DFT results

Q: What does r2SCAN+rVV10 give for the Ra2Sb2Te3(01-15) surface (R-3m)?
A: The work function φ is 3.9 eV.

Task: estimate the r2SCAN result for the Sc3Co4Pd2In2Sn(1 0 0) surface (Immm).
Answer: work function φ 4.1 eV

Task: estimate the r2SCAN result for the D1a WNi4(1 1 0) surface (spin-restricted).
Answer: work function φ 4.5 eV

Q: What does r2SCAN give for the (1 0 2) face of lead zirconium oxide (PbZr2O2) (I4/mmm)?
A: The work function φ is 3.5 eV.

Q: What does r2SCAN give for the (0 2 1) face of Mn2PdPt intermetallic (Cmmm)?
A: The work function φ is 4.8 eV.

Q: What does r2SCAN give for the (0001) face of Sc2Mn3Ni intermetallic (R-3m)?
A: The work function φ is 3.2 eV.

Task: estimate the PBEsol result for the (110) surface of PdIn (P213).
Answer: work function φ 4.4 eV

Q: What does r2SCAN give for the (11-21) surface of V2Mn3Ga (P-3m1)?
A: The work function φ is 4.0 eV.

Task: estimate the r2SCAN result for the (310) surface of Cr5Mn4FeH10 (P4/m).
Answer: work function φ 4.1 eV

Task: estimate the r2SCAN result for the (2 1 3) face of Mn2ZnGa intermetallic (I4/mmm).
Answer: work function φ 4.2 eV

Task: estimate the PBEsol result for the orthorhombic CaNbO3(0 1 0) surface.
Answer: work function φ 2.9 eV

Q: What does r2SCAN give for the (1 1 0) face of HfPtCu intermetallic (Pnma)?
A: The work function φ is 4.1 eV.

Q: What does r2SCAN+rVV10 give for the CuAu-type NaBi(2 0 1) surface?
A: The work function φ is 3.0 eV.

Task: estimate the r2SCAN result for the (10-11) face of titanium carbide (Ti6C) (R-3).
Answer: work function φ 3.4 eV

Task: estimate the r2SCAN result for the (3 1 0) face of tantalum niobium iron silicide (TaNb4Fe4Si4) (I4/m).
Answer: work function φ 4.2 eV

Task: estimate the r2SCAN result for the (121) surface of ErFe4Si2 (Pnnm).
Answer: work function φ 4.2 eV

Task: estimate the r2SCAN result for the (1 1 1) face of VPt3 intermetallic (Pm-3m).
Answer: work function φ 5.2 eV

Q: What does r2SCAN give for the (0 0 1) face of lutetium ruthenium silicide (LuRu2Si2) (I4/mmm)?
A: The work function φ is 2.7 eV.

Q: What does r2SCAN give for the (0 0 1) face of CaMgPb intermetallic (P4/nmm)?
A: The work function φ is 2.2 eV.

Task: estimate the r2SCAN result for the (0 1 1) face of niobium manganese zinc silicide (Nb3Mn3ZnSi2) (Pnma).
Answer: work function φ 4.4 eV

Task: estimate the r2SCAN result for the CrB-type MnB(1 1 1) surface.
Answer: work function φ 4.8 eV

Task: estimate the r2SCAN result for the (210) surface of Ti2NbTc (Fm-3m).
Answer: work function φ 3.8 eV

Q: What does r2SCAN give for the (2 1 1) face of MnCo8 intermetallic (I4/mmm)?
A: The work function φ is 4.4 eV.

Task: estimate the r2SCAN result for the (1 1 0) face of TiCo2Be intermetallic (P4/mmm).
Answer: work function φ 4.6 eV